With PBEsol, we obtain for a substitutional Sn impurity at the Al site in BiAlS2 (C2/m, monoclinic) (sublattice concentration 1/8) (remark: doubtful) a substitutional energy of 2.22 eV. Calculations on a (110)-oriented surface of MoTa3Si2 (Fmm2, orthorhombic) (6.5 Å thick) with HSE12s+SOC yield a density of states within about 0.2 eV of the Fermi energy of 0.434 states/eV per atom. Calculations on a (110)-oriented surface of RuCr2V3 (P4/mmm, tetragonal) (8.2 Å thick) with r²SCAN yield a work function of 4.81 eV. With PET-OMAD-S (machine-learned potential), we obtain for a (010)-oriented surface of Sn2In2Ag5 (P-1, triclinic) (10.2 Å thick) a surface formation energy of 0.65 J m-2. Calculations on ZnRh9W2 (P4/mmm, tetragonal) with PBEsol yield a compression modulus of 280 GPa. With r2SCAN+D3(BJ)-ATM, we obtain for a (110)-oriented surface of Zn4Ag3Rh (P4/mmm, tetragonal) (10.8 Å thick) (remark: doubtful) a density of states within about 0.2 eV of the Fermi energy of 0.319 states/eV per atom. With SevenNet-0 (machine-learned potential), we obtain for a (100)-oriented surface of BiSc5 (Cmmm, orthorhombic) (8.9 Å thick) a surface formation energy of 0.82 J m-2. Calculations on a substitutional Ge impurity at the Cd site in stannite SnCdCu2S4 (sublattice concentration 1/4) with mBEEF yield a substitutional energy of 1.84 eV. Calculations on a neutral C vacancy (next to 1 Hf, 4 Nb and 1 Ta) in NbTaHfC3 (P4mm, tetragonal) (supercell of 48 atoms) with r²SCAN yield an average outward movement of the atoms coordinating the defect site of 0.094 Å and a maximum atomic displacement in the host lattice of 0.104 Å. Calculations on O substituting for N (next to 4 Al and 2 In) in Sc2InAl3N6 (Pmm2) (1 in 24) with HSE06 yield a calculated maximum gap around the Fermi energy of 2.326 eV and a calculated highest occupied to lowest unoccupied eigenvalue gap of 0.000 eV. With HSE06, we obtain for Hf2VSe2S4 (C2/m, monoclinic) a highest spin magnetic moment among all atomic sites of 1.099 Bohr magnetons. Calculations on Ni3K2S4 (Fddd, orthorhombic) with HSE12s yield a calculated Eg (direct) of 2.988 eV.